First-principles data

## interstitial C near the SiO2/4H-SiC interfaces on both polar faces, 4.5 Å into the amorphous SiO2 from interface 2, the C face, (000-1), of 4H-SiC against SiO2, bonded to 1 O + 1 Si at charge +2, bonded to 1 O + 2 Si at charge -2
TASK results
remark: one site in one model; includes a wider rearrangement of the stack; its rebonding leaves an atom further out short of a bond; involves a charge that breaks a bond of the interface's own; not converged with the cell's size; the same calculation in HSE06 missed its lab check
effective correlation energy U (charge 0): 2.18 eV
effective correlation energy U (charge -1): 0.89 eV

## hydrogen-passivated Si(100)-2×1 surface with one hydrogen atom on each dimer atom, etch step (*Si)2(*SiH)Si• + C2F6(g) → (*Si)2(*SiH)SiF + CF3(CF2)(g) (the dangling bond taking F from C2F6), 1.18 nm² cell
HSE06-D3(BJ)//r2SCAN+rVV10 results
remark: not checked against measurements
adsorption energy before reaction (negative if bound): -0.20 eV
reaction energy (from the separated reactants to the separated products): -0.37 eV
reaction energy (from the separated reactants to the adsorbed products, before desorption): -0.56 eV
desorption energy of the gaseous product: 0.19 eV

## the reaction SiBrI* → SiBr* + I* on Si-terminated Mo5Si3(110)
rev-vdW-DF2 results
remark: this method missed its lab check
activation barrier from the adsorbed reactant: 0.29 eV

## R3m-phase InGaZnO4 doped on the In site at B/(B + In) = 11.1 at.% (1.4×10²¹ B atoms/cm³), crystal with Ga and Zn in separate layers, periodic array of neutral dopants, at the undoped r2SCAN lattice, site symmetry m, no spin-orbit coupling
TASK on r2SCAN geometries results
remark: not checked against measurements; another form is close in energy, and other methods may prefer it
band velocity relative to the undoped band's (corrected for the array's band folding, conduction band, at the level that one electron per dopant would reach): 0.95
spectral weight kept by the unfolded band (conduction band, at the level that one electron per dopant would reach): 89 %
share of the band on B (conduction band, at the level that one electron per dopant would reach): 0.6 %
share of the band on the replaced atom before doping (conduction band, at the level that one electron per dopant would reach): 2.8 %

## a-SiO2 (4.1 OH/nm²), band of the Si-O stretch of OH bonded to Si (the 3rd highest in wavenumber of 3 such; one mode per cell) at the reacting site after the step (O)2Hf(NEtMe)2* + H2O → (O)2Hf(NEtMe)(OH)* + HNEtMe (earlier: Hf(NEtMe)4 binds at O-H and loses NEtMe as HNEtMe, then the grafted group loses NEtMe as HNEtMe to another O-H), 1.5 nm² cell
GGA-PBEsol results
remark: not checked against measurements; one small patch, and a learned potential made the glass; the product may have lower forms
infrared intensity (per cell, field normal to the surface): 10 km/mol

## bare β-Ga2O3(010), surface O atom (bonded to 2 Ga, and to Hf of the adsorbate; 0.1 Å below the adsorbate-free surface's top heavy atom; one of 2 alike) beside reacted HfCl4 (split into Cl3Hf (on Ga and O) and Cl (on Ga)), coverage 0.73 per nm²
HSE06 ΔSCF on r2SCAN+rVV10 geometries results
remark: its lab check passed, but had no case like this; the surface is metastable, as it has a lower form; other products may be lower
core-level O 1s binding energy (from the vacuum level of the adsorbate-free surface, calibrated to one measured line): 536.01 eV
core-level O 1s binding-energy shift (relative to the substrate's own line): -0.28 eV

## monoclinic HfO2(010) between TiN(001) electrodes with 7.5 more O per nm², Ti atom (bonded to 5 N at 2.02 to 2.17 Å and 1 O at 2.15 Å; bonded to the added O; 4.4 Å into the electrode from the electrode's other outer plane) at O on N's site (4.4 Å into the electrode from the electrode's outer plane) in a stack
LAK ΔSCF on r2SCAN geometries results
remark: atoms' shifts narrowly missed their lab check; one small model of the interface
core-level Ti 2p binding-energy shift (relative to the same atom without the defect): 0.06 eV

## heavily doped ZnTe (F-43m) with 3.12% substitution of Te by I ([I] = 5.6×10²⁰ cm⁻³), periodic array of neutral dopants, at the undoped r2SCAN+rVV10 lattice, no spin-orbit coupling
r²SCAN results
remark: not checked against measurements; the sampled k-points may miss some valleys
Fermi level above the conduction band edge (undoped host with as many electrons in jellium): 0.576 eV

## LaF3(0001) surface, ligand transfer F* + SiBr(CH3)3 → Br* + SiF(CH3)3, which hands Br to a top La atom (originally bonded to 9 F), 1.33 nm² cell
rev-vdW-DF2//r2SCAN+rVV10 results
remark: r2SCAN+rVV10 missed its lab check on barriers; a more strongly bound state lies off this path; includes a rearrangement after desorption
overall barrier (largest rise from any state to a later one, desorption included): 0.77 eV

## Si diffusion in bulk hcp Ru
RPBE results
remark: the same calculation in r2SCAN missed its lab check
migration barrier of the pair of substitutional Si and a vacancy on Ru sites: 1.64 eV

## amorphous Ga-Zn oxide (Ga:Zn = 1:1), Zn atom (bonded to 5 O at 1.98 to 2.12 Å), defect-free, quenched sample 4
r2SCAN with semicore states results
remark: such values missed their lab check; a learned potential made the glass
quadrupole coupling C_Q of ⁶⁷Zn: 18.6 MHz

## amorphous HfO2 MIM capacitor with Pt(111) electrodes, O atom (bonded to 1 H at 0.99 Å and 3 Hf at 2.23 to 2.66 Å; bonded to the added H; 2.8 Å into the amorphous HfO2 from the electrode's outer plane) at H on O's site (1.9 Å into the amorphous HfO2 from the electrode's outer plane) in a stack
LAK ΔSCF on r2SCAN geometries results
remark: atoms' shifts narrowly missed their lab check; one small model of the interface; the stack has a lower, rebuilt form; includes a wider rearrangement of the stack; atoms move off their sites; the oxide's binding energies are probably too high
core-level O 1s binding energy (from the Fermi level, calibrated to one measured line): 530.69 eV

## 2×1-reconstructed 3C-SiC(001) surface, otherwise fully H-terminated, reaction H2O(g) → OH* + H* (dissociative adsorption) at the two atoms of one dimer (bare Si and bare Si), 1.52 nm² cell
r2SCAN+rVV10 results
zero-point correction to the activation barrier (from the adsorbed state): -0.15 eV
zero-point correction to the transition-state energy (relative to the separated reactants): -0.03 eV
zero-point correction to the adsorption energy before reaction: 0.12 eV
zero-point correction to the reaction energy (from the separated reactants to the product): 0.07 eV

## a-GeO2, one Ar atom, at one cell's lowest site, centred 3.38 Å from the nearest atom of the undisturbed glass, closest contact Ar to O 3.39 Å
rev-vdW-DF2 on r2SCAN+rVV10 geometries results
remark: not checked against measurements; a learned potential made the glass
solution energy (from the free gas, negative if bound): -0.22 eV

## C on Si's site with added H near the interface of SiO2 on Si0.75Ge0.25(001) strained to Si, 3.5 Å into the Si0.75Ge0.25 from interface 1
HSE results
remark: one site in one model; one charge is only metastable; this method missed its lab check
transition level above valence band of Si0.75Ge0.25 (+1/0): -0.13 eV

## monoclinic HfO2 (space group P2_1/c, no. 14), defect pair of a Sr-on-Hf substitution and the O vacancy (Sr_Hf–V_O), in its lowest form at each charge
r²SCAN results
remark: the supercell may bias an open shell's anisotropy; not checked against measurements
lowest principal value of the elastic dipole (positive if it expands the crystal) (charge -1, Fermi level at the valence band top): 5.7 eV
middle principal value of the elastic dipole (positive if it expands the crystal) (charge -1, Fermi level at the valence band top): 11.1 eV
highest principal value of the elastic dipole (positive if it expands the crystal) (charge -1, Fermi level at the valence band top): 18.3 eV